## amorphous InGaZnO4 (a-InGaZnO4), O atom (bonded to 2 In and 2 Ga; 2.96 Å from the defect) at an O vacancy holding two H (charge 0; as two H on metals; the missing O was bonded to 2 In and 1 Zn; nearest metals In at 2.0 Å, In at 2.4 Å, Zn at 3.2 Å, Ga at 3.3 Å and Ga at 3.6 Å)
HSE06 on r²SCAN geometries results
remark: such values missed their lab check; a learned potential made the glass
¹⁷O NMR quadrupolar coupling parameter C_Q: -1.70 MHz